DFT results

[r2SCAN on HSE06 geometries] monoclinic ZrO2, Se substituting for O, charge +3, spin 1/2, on the O site with 3 Zr at a mean 2.09 Å, about C1 symmetry, nucleus: O with 4 Zr at 2.12 to 2.31 Å, 2.94 Å from the atom with the most spin (remark: this charge is never the stable one; in a test radical the isotropic part was over 25% off the all-electron value): isotropic ¹⁷O hyperfine constant A_iso = -7.84 MHz, anisotropic ¹⁷O hyperfine coupling constant b (A∥ = a + 2b) = -4.17 MHz
[DD-PBE0 on HSE06 geometries] monoclinic HfO2 [P21/c, no. 14], Tc substituting for Hf, charge -2, spin 1/2, about C1 symmetry, nucleus: O with 2 Hf at 1.98 to 2.08 Å and 1 Tc at 2.08 Å, 2.08 Å from the atom with the most spin: isotropic ¹⁷O hyperfine constant A_iso = 2.26 MHz, anisotropic ¹⁷O hyperfine coupling constant b (A∥ = a + 2b) = -2.83 MHz, nuclear quadrupole coupling constant of ¹⁷O = -1.59 MHz, site spin magnetisation (Voronoi-cell integration) = 0.024 electrons